ZrTiGeSi3 (space group C2, No. 5) ((001) biaxial strain, ε∥ = -3%, ε⊥ = 0) was studied in DFT-PBEsol, where its DOS within ~0.2 eV of EF equals 0.350 states/eV per atom.
Within WC, CaZn2 (space group Imma, No. 74) is found to have a DOS within ~0.2 eV of EF of 0.500 states/eV per atom.
CoNiAl2 (space group P4/mmm, No. 123) was studied in DFT-PBE, where its DOS within ~0.2 eV of EF equals 0.604 states/eV per atom and its average vF equals 3.575 10⁵ m/s.
Bi2RuFeO6 (space group R3, No. 146) (biaxially strained by +1% in the (0001) plane) was studied in DFT-r2SCAN (remark: doubtful: the average over energy may be far from the value at the Fermi level itself, and can even change the other way), where its DOS within ~0.2 eV of EF equals 0.594 states/eV per atom.
CoAl5 (space group P2/m, No. 10) (biaxially strained by +1% in the (001) plane) was studied in DFT-PBE, where its DOS within ~0.2 eV of EF equals 0.390 states/eV per atom, its strain energy equals 1.165 meV atom⁻¹ and its average in-plane normal stress (+ tensile, − compressive) equals 1.454 GPa.
Within DFT-PBEsol, Zr2MoN3 (space group P-3m1, No. 164) is found to have a DOS within ~0.2 eV of EF of 0.511 states/eV per atom.
Within PBE+D3(BJ), ZrMoS4 (space group P-6m2, No. 187) (uniaxial [0001] strain of -0.8%) (remark: doubtful) is found to have a DOS within ~0.2 eV of EF of 0.175 states/eV per atom.
Within DFT (LDA), NbWSSe3 (space group P3m1, No. 156) (biaxially strained by -0.5% in the (0001) plane) is found to have a DOS within ~0.2 eV of EF of 0.463 states/eV per atom.
Within DFT-PBEsol, Ir2Co5Ni (space group C2/m, No. 12) (uniaxial [100] strain of +1.6%) is found to have a DOS within ~0.2 eV of EF of 1.271 states/eV per atom, a spin polarisation of the electronic states near the Fermi level of -31.92 %, a highest spin magnetic moment among all atomic sites of 1.775 μ_B, a strain energy of 3.277 meV atom⁻¹ and a uniaxial tensile stress (negative in compression) of 5.628 GPa.
Mg6Zn2CN (space group P4/mmm) (+1.6% biaxial strain in the (100) plane, other dimensions held) was studied in PBE+D3, where its DOS within ~0.2 eV of EF equals 0.332 states/eV per atom.
Within DFT-r2SCAN, NbMoN2 (space group Imm2, No. 44) (biaxially strained by -1.5% in the (001) plane) is found to have a DOS within ~0.2 eV of EF of 0.361 states/eV per atom and an average in-plane normal stress (+ tensile, − compressive) of -12.32 GPa.
TiPtNi2Si4 (space group Pm, No. 6) was studied in revTPSS, where its DOS within ~0.2 eV of EF equals 0.440 states/eV per atom.
Within revPBE, CdCu3O4 (space group P3m1, No. 156) is found to have a DOS within ~0.2 eV of EF of 0.978 states/eV per atom, a spin polarisation of the electronic states near the Fermi level of -24.05 % and a highest spin magnetic moment among all atomic sites of 0.390 μ_B.
Within WC, MoVB2 (space group I41md, No. 109) is found to have a DOS within ~0.2 eV of EF of 0.439 states/eV per atom.
Within DFT-PBE, MnP-type NiSi (biaxially strained by -1.2% in the (100) plane) is found to have a DOS within ~0.2 eV of EF of 0.286 states/eV per atom, a strain energy of 2.844 meV atom⁻¹ and an average in-plane normal stress (+ tensile, − compressive) of -2.717 GPa.
ReRh (space group P4/mmm, No. 123) (uniaxial [110] strain of +2%) was studied in vdW-DF-C09, where its DOS within ~0.2 eV of EF equals 0.950 states/eV per atom, its average vF equals 5.111 10⁵ m/s, its strain energy equals 6.472 meV atom⁻¹ and its uniaxial tensile stress (negative in compression) equals 7.115 GPa.